Simulation summary

formula, symmetry, system, theory, calculated smallest direct gap [eV], measured
WSe2, P-6m2, -1.5% biaxial strain in the (0001) plane, DFT-LDA, 1.831, "unstrained WSe2 (2H, P63/mmc): smallest direct gap 1.78 eV (single crystal, 117 K, A exciton series limit, n = 2 to 5, thickness above 200 nm, exciton absorption series)"
rhombohedral mercury molybdenum fluoride HgMoF6, No. 166, -, vdW-DF2, 0.412, -
orthorhombic Cd3Mg2S3Se2, No. 44, "ε_[001] = -1%, uniaxial", PBEsol0, 2.925, -
tetragonal magnesium copper indium selenide Mg2CuInSe4, No. 82, under 6 GPa pressure, r2SCAN meta-GGA, 1.510, -
Mg2SnCdSe4, C2/m, -, B3LYP, 2.540, -
tetragonal AsCsN2Zn4, No. 123, -, HSE06 hybrid DFT, 0.252, -
orthorhombic calcium selenide CaSe2, No. 58, -, CAM-B3LYP, 5.466, -
rhombohedral scandium indium selenide ScInSe3, No. 160, -, r2SCAN+rVV10, 1.361, -
rhombohedral N3O6TlZn, No. 146, -, HSE06 hybrid DFT, 3.968, -
tetragonal CuInSiTe4, No. 82, -, DFT-LDA, 0.934, -
monoclinic zirconium platinum selenide ZrPt2Se6, No. 12, "(001) biaxial strain, ε = -2.4%", evGW0@PBEsol, 1.153, -
monoclinic HHgO, No. 12, -, HSE06+D3(BJ), 0.752, -
Ta2Se5, Pmmn, -1% biaxial strain in the (001) plane, DD-r2SCANH, 1.676, -
rhombohedral Cd4Pb3S6Se, No. 160, in the Cd4Hg3S6Se lattice, r2SCAN meta-GGA, 1.400, -
tetragonal ordered Cd0.4Zn0.6Se, No. 119, "(001) biaxial strain, ε = +3.6%", SCAN+rVV10, 1.082, -
trigonal cadmium titanium nitride CdTiN2, No. 156, in the ZnTiN2 lattice, r2SCAN+rVV10, 1.836, -